Ti2SnP [P63/mmc] was studied in OFR2 (remark: doubtful: it includes the strain energy of another functional's geometry), where its formation energy per atom equals -0.8 eV/atom. Within DFT-PBEsol, BaAgBi [P63/mmc] is found to have a formation energy per atom of -0.7 eV/atom. BaSrSe4Te2 [P-4] (superlattice, 1/1 stacking) was studied in DFT-HSE06, where its formation energy per atom equals -1.1 eV/atom. Within PET-OMat-S (machine-learned potential), La2VWN4 [Pmma] (superlattice, 2/2 stacking) is found to have a formation energy per atom of -1.2 eV/atom. Within PET-OMat-S (machine-learned potential), TiCoSi [Pnma] is found to have a formation energy per atom of -0.8 eV/atom. Within DFT (LDA), BaSrMg2O8 [C2] (superlattice, 1/1 stacking) (remark: doubtful: it includes the strain energy of another functional's geometry) is found to have a formation energy per atom of -2.1 eV/atom. A 2D sheet of TaSe2 was studied in DFT (LDA) (remark: doubtful: it includes the strain energy of another functional's geometry), where its formation energy per atom equals -0.7 eV/atom. Cr3N [P6322] was studied in DFT-PBEsol, where its formation energy per atom equals -0.4 eV/atom. Within rSCAN, Ba2ZnHgO4 [P2/m] (superlattice, 1/1 stacking) is found to have a formation energy per atom of -1.9 eV/atom. Within DFT-PBEsol, BaSrGa6Al2 [P4mm] (superlattice, 1/1 stacking) is found to have a formation energy per atom of -0.4 eV/atom. Within optPBE-vdW, Os8AlGa [P4/n] (superlattice, 2/2 stacking) is found to have a formation energy per atom of 0.1 eV/atom. Within DFT-HSE06, Hg4SrBiAs [R-3m] (superlattice, 2/2 stacking) (remark: doubtful: it includes the strain energy of another functional's geometry) is found to have a formation energy per atom of -0.2 eV/atom. Within TM, MoIr3 [P63/mmc] (remark: doubtful: it includes the strain energy of another functional's geometry) is found to have a formation energy per atom of -0.3 eV/atom. Within DFT (LDA), Fe6RuIr [P-6m2] (superlattice, 1/1 stacking) (remark: doubtful: it includes the strain energy of another functional's geometry) is found to have a formation energy per atom of -0.1 eV/atom. Ge4SSe3 [Pm] was studied in r2SCAN+rVV10, where its formation energy per atom equals -0.2 eV/atom. MnFeNi4Ga2 [P4/mmm] was studied in DFT-r2SCAN, where its formation energy per atom equals -0.3 eV/atom. Within DFT (LDA), Ca4Cu3Ag3Ga2 [R-3m] (1 + 1 superlattice) (remark: doubtful: it includes the strain energy of another functional's geometry) is found to have a formation energy per atom of -0.3 eV/atom. Within MACE-MPA-0 (machine-learned potential), Hf2TaNbCr8 [P-4m2] (2 + 2 superlattice) is found to have a formation energy per atom of -0.1 eV/atom. Nb2AlGa [I-4m2] (superlattice, 1/1 stacking) was studied in DFT-r2SCAN, where its formation energy per atom equals -0.4 eV/atom. SnGeO4 [Cmmm] was studied in RPA@r2SCAN, where its formation energy per atom equals -1.9 eV/atom. CoPdPt6Si4 [Pm] was studied in DFT-HSE06, where its formation energy per atom equals -0.7 eV/atom. Sr2AlInBi4 [Pmma] (2 + 2 superlattice) was studied in DFT-HSE06, where its formation energy per atom equals -0.4 eV/atom. YNi2SiGe [P4/nmm] (superlattice, 1/1 stacking) was studied in DFT (LDA) (remark: doubtful: it includes the strain energy of another functional's geometry), where its formation energy per atom equals -0.8 eV/atom. Nb4Cr2IrRh [P4/mmm] (superlattice, 2/2 stacking) was studied in MACE-MPA-0 (machine-learned potential), where its formation energy per atom equals -0.2 eV/atom. Within DFT-PBEsol, Rb2AgAuC4 [Pmmm] (superlattice, 1/1 stacking) is found to have a formation energy per atom of 0.4 eV/atom. Within DFT (LDA), BaSrCa2Ag2 [C2/m] (superlattice, 2/2 stacking) (remark: doubtful: it includes the strain energy of another functional's geometry) is found to have a formation energy per atom of -0.1 eV/atom. A15 Nb3Te was studied in N12, where its formation energy per atom equals -0.3 eV/atom. Within DFT-r2SCAN, NbVC2 [Pmmm] (3 + 3 superlattice) is found to have a formation energy per atom of -0.6 eV/atom. In experiments on GeS2 (phase not stated), the formation enthalpy is -125.4 kJ/mol (298 K). GeS2 [P21/c] was studied in r2SCAN-L (remark: doubtful: it includes the strain energy of another functional's geometry), where its formation energy per atom equals -0.4 eV/atom. A 2D sheet of Co2AsTe2 was studied in MACE-MPA-0 (machine-learned potential) (remark: doubtful: it includes the strain energy of another functional's geometry), where its formation energy per atom equals -0.2 eV/atom. Within SCAN, Cd4SeTe3 [P3m1] (remark: doubtful: it includes the strain energy of another functional's geometry) is found to have a formation energy per atom of -0.5 eV/atom. Measurements on BiSeI (Pnma) find a formation enthalpy of -27.2 kcal/mol (vapour pressure measurement). BiSeI [P63mc] was studied in rev-vdW-DF2, where its formation energy per atom equals -0.6 eV/atom.